Computed values

At the r2SCAN+U level, PbZnMnF6 (lead zinc manganese fluoride) (space group P-31c) shows a mean spins with what they induce (Mn) of 5 μB.
At the r2SCAN meta-GGA level, LaNiRhSbAs (space group P4/nmm) shows a reflectance (450 nm) of 48 %, a reflectance (550 nm) of 47 %, a reflectance (633 nm) of 50 % and a reflectance (650 nm) of 50 %.
According to r2SCAN meta-GGA, the Mg-Pt-Zn compound MgPtZn11 (space group C2/m) has a states at Fermi level with spin-orbit coupling of 0.29 per eV per atom and a cohesive energy with spin-orbit coupling of 1.91 eV/atom.
According to r2SCAN meta-GGA, the La-Hf-Rh compound LaHfRh2 (space group P4/mmm) has an electrons per atom (filled shells, Rh 4d) of 8.3 and a band centre from the Fermi level (filled shells, Rh 4d) of -2.76 eV.
At the r2SCAN+rVV10 level, La4As2Cl3 (space group P-3m1) shows an interband ε2 (3 eV) of 3.8 and an interband ε2 (5 eV) of 3.6.
According to r2SCAN shifted to the HSE06 gap+SOC, CaBiS2F (space group P4/nmm) has a refractive index at 589 nm (across c) of 4.79 and a refractive index at 589 nm (along c) of 2.92.
At the HSE06 hybrid DFT level, Sr4OCl6 (space group P6_3mc) shows a computed least direct gap of 6.27 eV and a computed band gap with spin-orbit coupling of 6.17 eV.
According to r2SCAN meta-GGA, the Sc-Rh-Ag-In compound ScRhAgIn (space group F-43m) has a states at the Fermi level of 0.55 per eV per atom.
According to r2SCAN meta-GGA, TaCoB (space group P21/m) has a mean Bader basin volume (Ta) of 12.0 Å³, a mean Bader basin volume (Co) of 10.7 Å³ and a mean Bader basin volume (B) of 9.8 Å³.
According to r2SCAN meta-GGA, BiInIrO6 (bismuth indium iridium oxide) (space group P-31c) has a states at the Fermi level per eV per atom of its element (Bi 6s) of 0.017, a states at the Fermi level per eV per atom of its element (Bi 6p) of 0.009, a states at the Fermi level per eV per atom of its element (In 5s) of 0.003, a states at the Fermi level per eV per atom of its element (In 5p) of 0.004, a states at the Fermi level per eV per atom of its element (Ir 5d) of 0.13 and a states at the Fermi level per eV per atom of its element (O 2p) of 0.032.
According to r2SCAN meta-GGA, MnCo10B3 (manganese cobalt boride) (space group Fm-3m) has a magnetisation of 1.46 T and a spin polarisation at Fermi level of -49 %.
At the r2SCAN meta-GGA level, Y6Ga2S3 (yttrium gallium sulfide) (space group C2/m) shows a colour CIELAB (L*) of 70, a colour CIELAB (a*) of 1, a colour CIELAB (b*) of 6 and a colour CIELAB (C*) of 7.